Simulation summary

Crystal	Symmetry	Case	Functional	Result
Cs2Ag2GeS4	Pccm	-	r2SCAN	average volume per atom 29 A^3/atom
Hf8Hg5C7	R-3m	(0001) surface	r²SCAN+rVV10	surface energy 0.6 J/m²
Pt4Cd4Si	Cmmm	-	r2SCAN	average volume per atom 17 A^3/atom
CsPdTe	#14	-	r²SCAN+rVV10	ρ 5.93 g/cc; energy above the convex hull of competing phases 35 meV/atom; cohesive energy of the solid 3.36 eV/atom
OsAl3	#194	-	PBE	calculated band gap 0.0 eV
Ag2Hg2Cd	#164	-	r²SCAN+rVV10	average volume per atom 20 A^3/atom
ZrGeAs	#129	-	r²SCAN+rVV10	net magnetization 0.0 μB/atom
half-Heusler ZrIrSb	-	-	r²SCAN+rVV10	E_form -1.1 eV/atom
Li2Al3TaO8	#166	(10-14) slab	r2SCAN	surface energy 1.2 J/m²
magnesium-doped Cu2O with a dopant concentration of 10^17.5 cm⁻³, grown at 1100 °C and anion share 0.8	-	-	VASP (PBEsol with hybrid band edges)	thermal ionisation energy of the acceptor 0.145 eV
Ir3Sn/Ir(111) slab strained by +1.2% and held at 150 °C	-	-	RPBE	minimum site-exchange energy with the second layer 1.67 eV; adsorption energy of CO -1.47 eV
VSn2	#70	-	PBEsol	net magnetization 0.0 μB/atom
HgBeO2	Cccm	-	r²SCAN+rVV10	net magnetization 0.0 μB/atom
threefold-coordinated oxygen vacancy adjacent to Al in polar HfO2 at Δμ(O) = −4 eV	-	-	VASP (PBEsol, Makov-Payne)	thermal ionisation energy of the first trapped electron 1.19 eV; ionic relaxation energy for the first excess electron 1.03 eV
ordered TlGa0.5Al0.5Te2	#121	-	r²SCAN+rVV10	ρ 6.85 g/cc; energy above the convex hull of competing phases 1 meV/atom; cohesive energy of the solid 3.18 eV/atom
zinc-doped GaAs with a dopant concentration of 10^18.3 cm⁻³, annealed at 475 °C after growth at 475 °C, an anion share of 0.7 and a hydrogen partial pressure of 10^−1 bar	-	-	VASP (PBEsol with hybrid band edges)	log₁₀(p/cm⁻³) 18.30; thermal ionisation energy of the acceptor 0.0223 eV; log10 of the compensating charge density in cm⁻³ 13.91; dopant supersaturation -0.330 eV
Si: silicon with 1 Ge and 1 P added, and 3 Si removed, in charge state −2, structure 12103d	-	-	our DFT code (PBEsol)	energy change from the start -0.52 eV
lithium magnesium orthophosphate	#63	(0 1 0) slab	r2SCAN	valence band maximum below the vacuum level 7.7 eV
ZrIr4AuAl2	P4/mmm	-	r2SCAN	ρ 15.50 g/cc; cohesive energy of the solid 6.42 eV/atom; electronic density of states at the Fermi level N(EF) 0.297 per eV per atom
H2N–Si–O–Si(CH2)(O)–F dimer under +0.5% strain	-	-	PBE	ΔE(strain + steric) 1.33 eV per dimer; ionization potential 4.59 eV
ScGaSeS2	#164	(0001) slab	r²SCAN+rVV10	VBM depth below vacuum (semi-local functional) 7.50 eV; semilocal EA 5.92 eV
TlV6S8	P-3	-	LDA	E_form -1.1 eV/atom
ordered Ta0.8Nb0.2C	#87	species: H2 O2	r2SCAN	negative of the reaction energy for H2 uptake 0.47 eV per molecule; H2 mass uptake (step 1) 0.23 %; negative of the reaction energy for O2 uptake 7.55 eV per molecule; O2 mass uptake (step 1) 13.7 %
GaAs: GaAs with 3 As removed, in charge state −1, structure 86b4dd	-	-	r2SCAN	energy change from the start -1.26 eV
lithium bismuthate	#148	-	r2SCAN	net magnetization 0.0 μB/atom
HfTl	#164	-	r2SCAN	average volume per atom 25 A^3/atom
NbFeP	Pnma	-	r2SCAN	calculated band gap 0.0 eV
RaNi2As2	#139	(1 0 2) slab, treated as non-magnetic	r2SCAN	work function 3.6 eV
Ca2PtGaC6	#187	-	r2SCAN	E_form -0.4 eV/atom
PaON	#62	-	r2SCAN	calculated smallest direct gap 2.04 eV
La2Ir3Pt	#166	(0001) slab	r2SCAN	work function 3.0 eV
BaCu4Al	Cmmm	-	r2SCAN	E_form 0.0 eV/atom